Calculated properties

According to GGA-PBEsol, Ga substituting for Al at the Σ7 (321)[-111] symmetric tilt grain boundary in fcc Al (one Ga atom per 0.30 nm² of boundary, pulled along its normal at 0 K with the lateral lattice held, 52-site bicrystal 4.9 Å across at its narrowest with boundaries 14 Å apart) (remark: not checked against measurements) has a last normal stress before it first gives way of 8.2 GPa.
According to r2SCAN+rVV10, the reaction N-Zr(NMe2)3* + NH3 + NH3 → N-Zr(NH2)(NMe2)2* + HNMe2 + NH3 (co-reactant's ligand exchange; following N-H* + Zr(NMe2)4 → N-Zr(NMe2)3* + HNMe2; the grafted Zr is bonded to one NH and one NH2 of the surface) on β-Si3N4(0001) with 6.0 NH2 and 6.0 NH per nm² (1.50 nm² cell) (remark: includes a rearrangement of the surface) has a zero-point correction to the co-adsorption energy of both molecules before reaction of 0.18 eV.
According to r2SCAN on r2SCAN+rVV10 geometries, an N atom (in C4H10N; bonded to 2 C, and to Si of the surface) of reacted SiH2(NEt2)2 (split into C4H12NSi (on Si) and C4H10N (on Si)) on bare Si(100), with buckled dimers (p(2×2)) (coverage 0.42 per nm²) (remark: other products may be lower) has a Bader atomic charge q(N) in the electronic ground state of -1.56 e, a Bader charge of N with the core hole (hole charge included) of -1.35 e and an extra electrons in the adsorbate's Bader volumes with the core hole relative to the ground state (overestimate of charge transfer) of 0.27.
At the r²SCAN level, cation-codoped polar orthorhombic HfO2 containing Mg (6.25% of cation sites) and W (6.25% of cation sites) (stress-free, one quasi-random Hf28Mg2W2O64 cell) (remark: not checked against measurements) shows an a of 5.243 angstrom, a unit-cell dimension along the b axis of 5.009 angstrom and a unit-cell edge c of 5.048 angstrom.